First-principles data

triclinic Sn(IO₃)₄ (space group P-1), N on the O site (NO), site 2i at 0.21 0.06 0.2 by r²SCAN+rVV10 with HSE06 band edges → ε(+2/+3) − Ev 1.40 eV, Ec − ε(+2/+3) 2.81 eV, ε(−1/0) − Ev 1.70 eV, Ec − ε(−1/0) 2.51 eV
α-quartz SiO2 (space group P3221), Zr on Si's site next to interstitial F by r²SCAN (remark: Zr_Si–F_i(+1) can rearrange into a lower defect; Zr_Si–F_i can rearrange into a lower defect; the host may rearrange around Zr_Si–F_i(+1)) → ε(0/+1) − Ev -0.17 eV
monoclinic HfZrO₄ (space group Pc), pair made of Y on the Zr site and Ta on the Hf site (YZr–TaHf), an ordered alloy by HSE (remark: some electrons of Ta_Hf–Y_Zr(-3) may be the host's own; some electrons of Ta_Hf–Y_Zr(-4) may be the host's own) → ε(−4/−3) − Ev 5.30 eV, Ec − ε(−4/−3) 0.28 eV
β-SiC, pair made of a Si vacancy defect and N on the C site (VSi–NC) by r²SCAN → ε(0/+1) − Ev -0.09 eV, ε(−1/0) − Ev 1.17 eV